CsNaSn<sub>2</sub>Sb<sub>2</sub> (space group P-3m1, #164) by DFT-HSE06 -> V/N 36.2 Å³ per atom
CdPO<sub>2</sub>Cl (space group P2<sub>1</sub>/m, #11) by r2SCAN+D4 (remark: without LO-TO splitting) -> top zone-centre optical mode 845 1/cm